Computed values

When solute In atoms in orthorhombic IrSi (space group Pnma, orthorhombic) (chemical potentials bounded by the elemental phases or spontaneous vacancy formation, competing compounds not considered) is calculated with PBEsol on r2SCAN geometries (remark: the same calculation in r2SCAN missed its lab check; this route is in doubt), the Q (V_Si mechanism, equilibrium, Ir-rich, from the most stable site) is 3.36 eV and the activation energy for Si-vacancy-mediated diffusion at equilibrium under Si-rich conditions, referenced to the most stable site is 6.36 eV. When the reaction SiH3N(CH3)2* → N(CH3)2* + SiH3* on Si-terminated C54-TiSi2(111) precovered with 10.3 Cl per nm² (1.36 nm² cell) is calculated with harmonic transition-state theory on rev-vdW-DF2 (remark: this method missed its lab check on clean surfaces' barriers; the surface itself rearranges; the layer rearranges into a lower form than its reference; it may split as it lands; the layer has a lower arrangement that the search missed; the barrier may be too high, as the path starts above the reactants' lowest state; counts from the reactant's rearranged layer; the top may be too high, as its layer is in a higher form than the reactant's; may include a further rebuilding of the surface; DFT didn't follow the whole path; may be too fast, as any rise to the separated fragments isn't counted), the log10(k_f/s⁻¹) at 200 °C is -18.9, the log10(k_f/s⁻¹) at 300 °C is -13.8 and the log10(k_f/s⁻¹) at 400 °C is -10.2. When the etch step (*Ge)(*GeH)2GeBr + H2O(g) → (*Ge)(*GeH)GeBr(OH) + *GeH2 (H2O breaking the Ge-Ge chain bond) on H-covered Ge(110) with one adatom bound to each topmost Ge (periodic slab with a lateral area of 1.36 nm²) is calculated with RPBE//r2SCAN+rVV10 (remark: r2SCAN+rVV10 missed its lab check on barriers), the activation barrier relative to the adsorbed reactants is 2.84 eV, the transition-state energy relative to the separated reactants is 2.80 eV and the reverse barrier is 0.93 eV. We ran harmonic transition-state theory on rev-vdW-DF2 on the reaction CH3CH2CH2* → CH3CHCH2* + H* on Al/Ru-terminated RuAl(110) (remark: this method missed its lab check on barriers) and found that its log10(k_f/s⁻¹) at 200 °C is 13.0, its log10(k_f/s⁻¹) at 300 °C is 13.0, its log10(k_f/s⁻¹) at 400 °C is 13.1 and its log10(k_rev/s⁻¹) at 300 °C, per site at unit coverages is 7.8. When Co_i in α-As2Se3 (chemical potentials referenced to the elemental phases) is calculated with DFT-HSE06 (remark: a lower state may be missing; a hybrid suits this metal reservoir poorly; not checked against measurements), the defect formation energy with E_F halfway between the VBM and CBM is -0.20 eV, the q minimizing the formation energy E_f(q) at E_F = E_g/2 above the VBM is 1 e, the defect formation energy at the valence band maximum (q = +2) is -1.78 eV, the defect formation energy at the valence band maximum (q = +1) is -1.22 eV, the defect formation energy at the valence band maximum (q = 0) is 0.42 eV and the defect formation energy at the valence band maximum (q = -2) is 4.35 eV. We ran PBEsol on HSE06 geometries on a Ga_Al-V_O pair in α-Al2O3 (charge -1, spin 1/2, about C1 symmetry, nucleus: Al with 5 O at 1.79 to 2.09 Å, 2.51 Å from the atom with the most spin) (remark: the isotropic part lacks core polarization) and found that its a_iso(²⁷Al) is 277 MHz and its axial part b of the aluminum-27 hyperfine interaction (A∥ = A_iso + 2b) is 13.0 MHz. We ran r2SCAN+rVV10 on Be-Zr codoped zincblende AlN with 16.7% and 16.7% of the cations replaced, respectively (zero external stress, random alloy modelled by one Al32Be8Zr8N48 SQS) and found that its mean Bader charge on Al atoms is 2.48 e, its mean Bader charge on Zr atoms is 2.26 e, its mean Bader charge on Be atoms is 1.73 e and its mean Bader charge on N atoms is -2.32 e. When cubic BN (F-43m) with a 6.25% Sn fraction on the B sublattice (5.3×10²¹ cm⁻³) (regularly spaced neutral dopants, constrained to the pristine r2SCAN cell, no SO coupling) is calculated with HSE06 on r2SCAN geometries (remark: not checked against measurements), the E_F − E_CBM of the pure host at equal electron concentration with a homogeneous compensating background charge is 1.209 eV. When Cl on C's site next to interstitial C in 4H-SiC (space group P63mc) (on the hexagonal site of C, net spin 0 μB at charge +1 and 1 μB at charge 0, in a metastable form at charge +1) is calculated with DFT-HSE06 (remark: it has rearranged away from the named sites; such values missed their lab check), the FWHM at 0 K of the luminescence from hole capture by a centre of charge 0 is 0.43 eV. When Tc_Ge in rutile GeO2 (charge 0, spin 3/2, about D2h symmetry, nucleus: Tc with 6 O at 1.97 to 1.98 Å, part of the defect and with the most spin) is calculated with DFT-HSE06 (remark: transition-metal guests' couplings missed their lab check; the orbital term is left out, and may be large), the ⁹⁹Tc Fermi contact coupling is -326 MHz and the ⁹⁹Tc dipolar hyperfine constant b (A∥ = a + 2b) is -5.63 MHz. When the gas-phase complex formed between Ti(CH3)Cl3 and (CH3)2NNH2 before protolysis releases HCl and leaves Ti(CH3N(CH3)NH)(CH3)Cl2 (singlet state) is calculated with PW6B95-D3(BJ)//ωB97X-D3(BJ) (remark: not checked against measurements), the enthalpy at 298 K with respect to the infinitely separated reactants is -66.4 kJ mol⁻¹. When an O atom (bonded to 2 Ga and 1 Zn at 1.83 to 2.03 Å) in amorphous Ga-Zn oxide (Ga:Zn = 1:1) (defect-free, quenched sample 5) is calculated with HSE06 on r2SCAN geometries (remark: such values missed their lab check; a learned potential made the glass), the electric quadrupole coupling constant C_Q of the O-17 nucleus is -3.14 MHz.